Calculated properties

According to HSE06 + SOC, holes in C16H11Cl4CsO6 (P-1) (remark: The holes are so heavy that they may hop rather than move in bands, which the calculation assumes) has a thermopower S with 1e+18 carriers/cm³ at 900 K of 759 uV/K, a thermopower S with 1e+19 carriers/cm³ at 900 K of 561 uV/K, a thermopower S with 1e+20 carriers/cm³ at 900 K of 362 uV/K and a thermopower S with 1e+21 carriers/cm³ at 900 K of 154 uV/K.

According to HSE06 + SOC, holes in monoclinic ZnBe2Se3 (Cc) has a thermopower S with 1e+18 carriers/cm³ at 900 K of 662 uV/K, a thermopower S with 1e+19 carriers/cm³ at 900 K of 464 uV/K, a thermopower S with 1e+20 carriers/cm³ at 900 K of 273 uV/K and a thermopower S with 1e+21 carriers/cm³ at 900 K of 119 uV/K.

According to r²SCAN + SOC, holes in monoclinic TeS2O8 (C2/m) (remark: The holes are so heavy that they may hop rather than move in bands, which the calculation assumes) has a thermopower S with 1e+18 carriers/cm³ at 900 K of 828 uV/K, a thermopower S with 1e+19 carriers/cm³ at 900 K of 630 uV/K, a thermopower S with 1e+20 carriers/cm³ at 900 K of 431 uV/K and a thermopower S with 1e+21 carriers/cm³ at 900 K of 228 uV/K.

At the HSE06 + SOC level, holes in rhombohedral CaSnF6 (R-3) (remark: The holes are so heavy that they may hop rather than move in bands, which the calculation assumes) shows a thermopower S with 1e+18 carriers/cm³ at 900 K of 950 uV/K, a thermopower S with 1e+19 carriers/cm³ at 900 K of 752 uV/K, a thermopower S with 1e+20 carriers/cm³ at 900 K of 554 uV/K and a thermopower S with 1e+21 carriers/cm³ at 900 K of 355 uV/K.

At the HSE06 + SOC level, electrons as charge carriers in monoclinic Ba7Bi4O (C2/m) shows a thermopower S with 1e+18 carriers/cm³ at 900 K of -633 uV/K, a thermopower S with 1e+19 carriers/cm³ at 900 K of -478 uV/K, a thermopower S with 1e+20 carriers/cm³ at 900 K of -285 uV/K and a thermopower S with 1e+21 carriers/cm³ at 900 K of -103 uV/K.

According to HSE06 + SOC, electrons as charge carriers in cubic Rb2PtI6 (Fm-3m) has a thermopower S with 1e+18 carriers/cm³ at 900 K of -495 uV/K, a thermopower S with 1e+19 carriers/cm³ at 900 K of -395 uV/K, a thermopower S with 1e+20 carriers/cm³ at 900 K of -207 uV/K and a thermopower S with 1e+21 carriers/cm³ at 900 K of -59 uV/K.

According to r²SCAN + SOC, holes in hexagonal ScCuGe (P-62m) (remark: The undoped crystal's own electrons and holes change the coefficient by 10 μV/K or more up to 10²¹ per cm³ at 300 K, up to 10²¹ at 600 K and up to 10²¹ at 900 K, and the second set's often at heavier doping and lower temperature too. Those values, of which some even have their sign reversed, hang on the overlap, and on giving electrons and holes the same relaxation time. r2SCAN can close a real gap. HSE06 gives these bands no gap) has a thermopower S with 1e+18 carriers/cm³ at 900 K of -8 uV/K, a thermopower S with 1e+19 carriers/cm³ at 900 K of -7 uV/K, a thermopower S with 1e+20 carriers/cm³ at 900 K of -6 uV/K and a thermopower S with 1e+21 carriers/cm³ at 900 K of 20 uV/K.

At the r²SCAN + SOC level, holes in Ba2SrCaSe4 (P2/m) shows a thermopower S with 1e+18 carriers/cm³ at 900 K of 678 uV/K, a thermopower S with 1e+19 carriers/cm³ at 900 K of 480 uV/K, a thermopower S with 1e+20 carriers/cm³ at 900 K of 287 uV/K and a thermopower S with 1e+21 carriers/cm³ at 900 K of 128 uV/K.

At the r²SCAN + SOC level, electrons in HoNbO4 (C2/c) shows a thermopower S with 1e+18 carriers/cm³ at 900 K of -812 uV/K, a thermopower S with 1e+19 carriers/cm³ at 900 K of -614 uV/K, a thermopower S with 1e+20 carriers/cm³ at 900 K of -416 uV/K and a thermopower S with 1e+21 carriers/cm³ at 900 K of -222 uV/K.

At the HSE06 + SOC level, electrons as charge carriers in monoclinic Tl2PbZrSe4 (C2/c) shows a thermopower S with 1e+18 carriers/cm³ at 900 K of -484 uV/K, a thermopower S with 1e+19 carriers/cm³ at 900 K of -332 uV/K, a thermopower S with 1e+20 carriers/cm³ at 900 K of -165 uV/K and a thermopower S with 1e+21 carriers/cm³ at 900 K of -59 uV/K.

According to HSE06 + SOC, holes in cubic SrZrO3 (Pm-3m) has a thermopower S with 1e+18 carriers/cm³ at 900 K of 845 uV/K, a thermopower S with 1e+19 carriers/cm³ at 900 K of 647 uV/K, a thermopower S with 1e+20 carriers/cm³ at 900 K of 449 uV/K and a thermopower S with 1e+21 carriers/cm³ at 900 K of 252 uV/K.

At the HSE06 + SOC level, holes in orthorhombic Sb2Se3 (Fdd2) shows a thermopower S with 1e+18 carriers/cm³ at 900 K of 6 uV/K, a thermopower S with 1e+19 carriers/cm³ at 900 K of 284 uV/K, a thermopower S with 1e+20 carriers/cm³ at 900 K of 260 uV/K and a thermopower S with 1e+21 carriers/cm³ at 900 K of 114 uV/K.